Crystal	Case	Theory	Remark	log10 of the pseudo-first-order rate constant (s⁻¹) for reaction of a free site with the gas at 1 Torr and 100 °C	log10 of the pseudo-first-order rate constant (s⁻¹) for reaction of a free site with the gas at 1 Torr and 200 °C	log10 of the pseudo-first-order rate constant (s⁻¹) for reaction of a free site with the gas at 1 Torr and 300 °C	log10 of the pseudo-first-order rate constant (s⁻¹) for reaction of a free site with the gas at 1 Torr and 400 °C	lg(k/s⁻¹) for passage over the barrier from the adsorbed state at 100 °C	lg(k/s⁻¹) for passage over the barrier from the adsorbed state at 200 °C
α-cristobalite SiO2(101) surface with 4.9 single silanol groups/nm²	reaction O-SiH(NMe2)(OH)* + H2O → O-SiH(OH)2* + HNMe2 (co-reactant's ligand exchange; following O-H* + SiH(NMe2)3 → O-SiH(NMe2)2* + HNMe2 and then O-SiH(NMe2)2* + H2O → O-SiH(NMe2)(OH)* + HNMe2; the grafted Si is bonded to one O of the surface), simulation cell of area 1.63 nm²	transition-state theory on rev-vdW-DF2//r2SCAN+rVV10	r2SCAN+rVV10 missed its lab check on barriers; a higher saddle may lie on the way; the products lie above the transition state	1.0	1.1	1.2	1.2	1.5	3.8